DFT results

According to r²SCAN, tetragonal MgHfZr [#129] has a closest Mg–Mg contact distance of 3.13 Å, a closest Hf–Hf contact distance of 3.14 Å and a distance between the nearest hafnium and zirconium atoms of 3.16 Å.
At the r2SCAN shifted to the HSE06 gap level, GaRuSbO6 [P42nm] shows a long-wavelength index of refraction of 2.26, an electronic contribution to the dielectric constant of 5.10, a refractive index at 589 nm of 2.37, a long-wavelength birefringence of 0.192, a birefringence at 589 nm of 0.224 and a direct absorption edge (α = 1 μm⁻¹) of 2.69 eV.
At the r2SCAN+rVV10 level, C8H20N10Ni [P21/c] shows a mean Bader basin volume V$_{Bader}$ of Ni of 13.4 Å3, a mean Bader basin volume V$_{Bader}$ of C of 6.8 Å3, a mean Bader basin volume V$_{Bader}$ of N of 14.1 Å3 and a mean Bader basin volume V$_{Bader}$ of H of 5.0 Å3.
At the r²SCAN level, Sr2RhIrGa4 [Amm2] shows an intraband plasma frequency of 4.37 eV, a root mean square (RMS) electron velocity on the Fermi surface of 5.79 ×10⁵ m/s, a ρ$_0$ × λ of 16.2 ×10⁻¹⁶ Ω m², a lowest plasma frequency ω$_p$ of 2.74 eV, a maximum plasma frequency of 5.29 eV and a best-axis ρλ of 11.7 ×10⁻¹⁶ Ω m².
According to r²SCAN, rhombohedral ordered Hf$_{0.75}$Zr$_{0.25}$Nb$_2$ [#160] has a formation energy from the elements of 0.06 eV/atom.
At the r²SCAN level, Ta3VIr4 [P2/m] shows an intraband plasma frequency of 5.89 eV, a root mean square (RMS) electron velocity on the Fermi surface of 5.75 ×10⁵ m/s, a ρ$_0$ × λ of 8.84 ×10⁻¹⁶ Ω m², a lowest plasma frequency ω$_p$ of 4.39 eV, a maximum plasma frequency of 6.72 eV and a best-axis ρλ of 6.48 ×10⁻¹⁶ Ω m².
At the r²SCAN level, orthorhombic Mg$_3$MnRh$_4$ [#47] shows a Mn 3d orbital occupancy per atom of 5.5, an occupied Mn 3d band center relative to the Fermi level of -2.70 eV, a Rh 4d orbital occupancy per atom of 8.7 and an occupied Rh 4d band center relative to the Fermi level of -2.01 eV.
According to r²SCAN, tetragonal Ba$_2$AgGa$_3$Al$_4$ [#115] has an interband contribution to ε$_2$ at 3 eV of 18 and an interband contribution to ε$_2$ at 5 eV of 5.2.
According to r²SCAN, hexagonal MgRu$_6$P$_4$ [#187] has an interband contribution to ε$_2$ at 3 eV of 14 and an interband contribution to ε$_2$ at 5 eV of 13.
At the r2SCAN+U level, tetragonal Sr$_3$MnSnO$_7$ [#107] shows an energy above the ground-state hull of 47 meV atom⁻¹, a crystallographic density D$_x$ of 5.75 g cm⁻³ and a ΔE$_f$ with SOC of -2.621 eV/atom.
According to r2SCAN+U, F9 Rb5 U1 [No. 36] has a mean Bader basin volume V$_{Bader}$ of Rb of 25.2 Å3, a mean Bader basin volume V$_{Bader}$ of U of 15.7 Å3 and a mean Bader basin volume V$_{Bader}$ of F of 16.2 Å3.
At the r2SCAN+rVV10 level, monoclinic C$_8$H$_9$BrN$_2$O [#4] shows a valence-band separation E$_{v1}$ − E$_{v2}$ of 0.00 eV.